Simulation summary

## single Ta atom adsorbed on the Cu(100) surface at a biaxial tensile strain of 1.5%
DFT (PBEsol) results
remark: the same calculation in r2SCAN+rVV10 missed its lab check on metal adatoms; functionals disagree on its spin
adatom binding energy relative to the free atom (negative = bound): -5.305 eV

## GaAs in F-43m, Sb on As's site at the As core of the perfect 60° dislocation, Burgers vector 1/2⟨110⟩, line along ⟨110⟩, glide plane (111), core structure: glide set, with a 5/7 ring and a single period, one defect per 16.0 Å of line
r2SCAN meta-GGA results
remark: this method missed its lab check in Si
segregation energy to the dislocation with E_F at VBM + 0.16 eV, sign chosen so that positive means attraction: 0.44 eV
segregation energy to the dislocation with E_F at VBM + 0.72 eV, sign chosen so that positive means attraction: 0.38 eV

## bare Si0.5Ge0.5(100), with buckled dimers (p(2×2)), Si atom (in SiH3; bonded to 3 H, and to Ge of the surface) of reacted trisilylamine (split into SiH3 (on Ge) and H6NSi2 (on Si)), coverage 0.82 per nm²
r²SCAN ΔSCF on r²SCAN+rVV10 geometries results
remark: its lab check passed, but had no case like this; one random arrangement of the alloy; other products may be lower
Si 2p3/2 binding energy (referenced to the vacuum level of the adsorbate-free surface, calibrated to one measured line): 105.11 eV
binding energy offset of the silicon 2p3/2 photoemission peak from the substrate's own peak: 0.90 eV
initial-state contribution to the Si 2p3/2 core-level shift relative to the substrate peak: -0.25 eV
core-hole screening contribution to the Si 2p3/2 BE shift relative to the substrate signal: 1.15 eV

## the reaction Al(CH3CH(CH2)CH3)3* + Ni(tmeda)Cl2* → Al(CH3CH(CH2)CH3)3Cl* + Ni(tmeda)Cl* on Al-terminated Ni2Al3(10-11), tmeda: tetramethylethylenediamine
rev-vdW-DF2 results
remark: this method missed its lab check; the barrier may be far too high, as the path may not begin at the reactant's lowest pose; only an estimate, as no saddle converged
E_a relative to separately adsorbed reactants: 0.47 eV

## clean hexagonal La2O3(0001), surface O atom (bonded to 3 La, and to B of the adsorbate; 0.1 Å above the adsorbate-free surface's top heavy atom) beside reacted B2H6 (rearranged), surface coverage 0.83 nm⁻²
r²SCAN on r²SCAN+rVV10 geometries results
remark: other products may be lower; a little less sure, as it converged slowly
final-state Bader charge of O, including the core-hole charge: -0.91 e

## HfO2 in Pca21, N on O's site next to Sc on Hf's site, charge +1, spin 1/2, on the O site with 3 Hf at a mean 2.10 Å, about C1 symmetry, nucleus: Sc with 6 O at 1.99 to 2.27 Å and 1 N at 2.08 Å, part of the defect, 2.08 Å from the atom with the most spin
DD-PBE0 on HSE06 geometries results
remark: transition-metal guests' couplings missed their lab check; the electron may be partly the host's own
Fermi contact hyperfine coupling of ⁴⁵Sc: -7.94 MHz
axial anisotropic part b of the scandium-45 hyperfine tensor (A∥ = a + 2b): 3.42 MHz

## P21/c monoclinic phase of HfO2 with Lu dopants at 6.25% of cation sites and charge-neutralizing O vacancies at 1.56% of sites, Hf30Lu2O63 SQS supercell, one configuration, matched to the polar phase's (111) plane at 0% biaxial strain, own lowest-energy orientation
DFT (PBEsol) results
remark: not checked against measurements; the monoclinic phase is strongly distorted
one third of the trace of the static dielectric tensor at fixed strain: 25.5
strain-clamped static permittivity along the film normal, long axis at ~55° and twofold axis at ~55° to the normal, normal within its acute angle: 22.3
average high-frequency dielectric constant ε_∞: 4.89
smallest eigenvalue of the static ε_r tensor at zero strain change: 16.3
intermediate principal component of the static permittivity tensor (clamped): 22.9
largest principal static dielectric constant at fixed strain: 37.2

## near-interface V_O–F defect in the Al2O3/GaN(0001) stack, GaN(0001)/a-Al2O3, Ga face, interface 1, distance 1.1 Å into a-Al2O3
HISS results
remark: one site in one model; a metastable level in HSE06; its depth differs with its charge; the same calculation in HSE06 missed its lab check
0/-1 trap level above the GaN valence band edge: 3.78 eV

## a-Ga-Zn-O (cation ratio Ga:Zn = 5:1), Ga atom (bonded to 4 O; 2.85 Å from the defect) at an O vacancy (charge 0; the missing O was bonded to 3 Ga; nearest metals Ga at 1.6 Å, Ga at 1.6 Å, Ga at 2.9 Å, Zn at 3.7 Å and Ga at 3.7 Å)
r2SCAN meta-GGA results
remark: not checked against measurements; a learned potential made the glass; with the core hole its sign may differ
initial-state Ga 1s binding energy relative to the average for gallium in the defect-free film: 0.06 eV
initial-state Ga 1s core-level binding energy shift relative to the same atom in the defect-free structure: 0.37 eV

## amorphous phase of In-Ga-Zn-O with 2:3:1 cation stoichiometry, In atom (neighbours O at 2.12, 2.15, 2.17, 2.21 and 2.38 Å; H at 2.08 Å; nearest metal Ga at 2.92 Å; 2.08 Å from the defect) at an O vacancy with one H 3.3 Å away (charge 0; as H on metal; the missing O was bonded to 2 In, 1 Ga and 1 Zn; the metals nearest to the vacant site are In at 1.9 Å, In at 2.0 Å, In at 2.6 Å, In at 2.8 Å and Ga at 3.4 Å)
LAK on r²SCAN geometries results
remark: a learned potential made the glass; this form is never the stable one in HSE06
integrated s spin density within the atom's PAW sphere: 0.001 electrons
atomic p spin population (PAW sphere): 0.000 electrons
d-projected spin population within the atomic PAW sphere: 0.000 electrons

## gaseous Gd(C13H32N3Si2)2(C6H16NSi) (C13H32N3Si2 has SMILES CC(C)N=C([N-]C(C)C)N([Si](C)(C)C)[Si](C)(C)C, C6H16NSi has SMILES CC(C)[N-][Si](C)(C)C), from the crystal with space group P21/c, 4 formula units per primitive cell, hypothetical packing copied from the Ce analogue
rev-vdW-DF2 results
permanent electric dipole moment (μ): 2.72 D
average length of the Gd–N bonds: 2.365 Å

## regular In atom (as a self-trapping site) near the interface of amorphous HfO2 on amorphous In3GaZn2O8, 3.1 Å into the amorphous In3GaZn2O8 from interface 1, at a site bonded to 5 O, Fermi level at the VBM of amorphous In3GaZn2O8
r2SCAN meta-GGA results
remark: one site in one model; not checked against measurements
formation energy for charge 0 with the neutral as-built site as zero: 0.00 eV

## a-Ga-Zn-O (cation ratio Ga:Zn = 1:2), Zn atom (bonded to 4 O; 3.23 Å from the defect) at an O vacancy (charge 0; the missing O was bonded to 1 Ga and 3 Zn; nearest metals Ga at 1.4 Å, Zn at 1.6 Å, Zn at 2.2 Å, Zn at 2.3 Å and Zn at 3.2 Å)
HSE06 on r²SCAN geometries results
remark: such values missed their lab check; a learned potential made the glass
⁶⁷Zn NMR quadrupolar coupling parameter C_Q: 14.7 MHz

## rock-salt lead(II) selenide, sodium interstitial
r²SCAN+rVV10 with HSE06 band edges results
remark: a lower state may be missing; this method missed its lab check
max. stable charge state q: 1 e
lowest charge state that is stable: 0.00 e

## the reaction CH3CH2OH* → CH2CH2OH* + H* on Rh(111) precovered with 1.9 (Cp) per nm², 1.57 nm² cell
RPBE//rev-vdW-DF2 results
remark: not checked against measurements
reaction energy at infinite separation of the adsorbed species: 0.40 eV

## anatase TiO2 (I41/amd) with Ta on 6.25% of the Ti sites (1.8×10²¹ cm⁻³), periodic array of neutral dopants, at the undoped r2SCAN lattice, no spin-orbit coupling
TASK on r²SCAN geometries results
remark: not checked against measurements
number of conduction-band electrons per donor: 1

## CoSi in P213, B20 structure, in tension along [111], other stresses relaxed
r2SCAN meta-GGA results
frequency of the softest non-translational phonon mode in a small supercell under 20% tensile strain (negative values denote imaginary modes): 2.68 THz

## ordered Ga0.125Al0.875N in Cm, carbon atom occupying an aluminum lattice site, ordered alloy, Wyckoff position 4b, coordinated by 4 N at an average distance of 1.89 Å
HSE06 hybrid DFT results
closest carbon–nitrogen distance, charge state -3: 1.29 Å
carbon displacement from the lattice site in the -3 charge state: 1.80 Å

## Al(hfac)Cl adsorbed on Al/Cu-terminated θ-CuAl2(101), hfac: hexafluoroacetylacetonate
rev-vdW-DF2 results
total net Bader charge summed over the adsorbate atoms: -1.19 e
Δφ on adsorption at 1.88 nm² per adsorbate: 0.46 eV
highest harmonic wavenumber of the adsorbate: 3101 cm⁻¹

## monoclinic ZrO2 in P21/c, La on Zr's site next to N on O's site, charge -1, spin 1/2, on the O site with 4 Zr at a mean 2.21 Å, about C1 symmetry, nucleus: La with 6 O at 2.24 to 2.46 Å and 1 N at 2.44 Å, part of the defect, 2.44 Å from the atom with the most spin
PBEsol on HSE06 geometries results
remark: this charge is never the stable one; the isotropic part lacks core polarization
¹³⁹La Fermi contact hyperfine coupling: 93.4 MHz
anisotropic ¹³⁹La hyperfine coupling constant b (A∥ = a + 2b): 78.0 MHz

## reaction Pt(CH3)2(CO)2* → Pt(CH3)(CO)2* + CH3* on Si-terminated PtSi(011) (axes b < a < c) precovered with 17.7 Pt per nm², cell cross-section 1.58 nm^2
optB88-vdW//rev-vdW-DF2 results
remark: the same calculation in rev-vdW-DF2 missed its lab check on clean surfaces' barriers; an adsorbed state may be short-lived; it may split as it lands
reaction barrier measured from the adsorbed reactant: 0.50 eV

## O monovacancy near the interface of ZnO(11-20) capped with amorphous Al2O3, 2.4 Å deep in ZnO, measured from interface 2, 4-fold coordinated by Zn
HSE06 hybrid DFT results
remark: one site in one model
net magnetic moment (spin only) in charge state 0: 0.00 μB
d(Zn–Zn), shortest across the vacancy in the 0 charge state: 2.70 Å

## α-cristobalite SiO2(101) with 4.9 single silanols per nm², band of the C-C stretch of CH bonded to two C and Hf (the higher in wavenumber of 2 such; 2 modes per cell) at the reacting site before the step O-Hf(C5H5)(OH)2* + H2O → O-Hf(OH)3* + CpH (earlier: HfCp(NMe2)3 binds at O-H and loses NMe2 as HNMe2, then H2O replaces the grafted group's NMe2 with OH, releasing HNMe2 (twice)), 1.6 nm² cell
r²SCAN+rVV10 results
remark: not checked against measurements
IR intensity per cell with the field normal to the surface: 0.0 km/mol

## interstitial-type O defect in an electrode/dielectric/electrode stack of TiN(001) and amorphous Al2O3 with 5.2 more O per square nanometre, 3.6 Å off the electrode's outermost plane at interface 1, located in a-Al2O3, 8.6×10¹³ per cm²
HSE06 hybrid DFT results
remark: one site in one model; includes another atom's leaving its site; includes a wider rearrangement of the stack; only one void was searched; not checked against measurements
E_f(E_F,electrode) relative to molecular O2: -1.70 eV